Calculated properties

When Na3GdI6 (C2) is calculated with r²SCAN+U ΔSCF, scaled to measurement, the estimated lowest 4f→5d absorption energy of Ce³⁺ is 3.20 eV.
We ran DFT-r2SCAN on lautite (CuAsS) and found that its calculated density is 4.90 g/cm^3, its energy above the lowest-energy combination of other phases is -12 meV/atom, its E_coh per atom is 3.48 eV per atom and its DOS at E_F is 0.02 per eV per atom. When CuAsS (lautite, Pna21) is measured, the density is 4.9 g/cm³ (measured).
We ran DFT-r2SCAN on ZrNbN (P4/nmm) and found that its enthalpy of formation is -1.3 eV per atom.
When Hg3BeSe4 (I-42m) is calculated with r²SCAN+rVV10, without spin-orbit coupling, averaged at 300 K, over all directions, the ⟨m_h*⟩ is 0.57 m_e.
We ran DD-r²SCANH with spin-orbit coupling on AgCd2GaSe2S2 (Cm) and found that its E_g^dir − E_g (DD-r2SCANH) is 0.00 eV.
We ran r²SCAN+rVV10 on Na6MgO4 (P63mc) and found that its atomic volume is 13 Å³ per atom.
We ran DFT-r2SCAN on Pd5InAl2 (Cmmm) and found that its magnetic moment is 0.0 μB/atom.
We ran DFT-r2SCAN on CuPdS2 (P42/mmc) and found that its calculated density is 5.37 g/cm^3, its energy above the lowest-energy combination of other phases is 30 meV/atom, its E_coh per atom is 3.82 eV per atom and its DOS at E_F is 0.53 per eV per atom.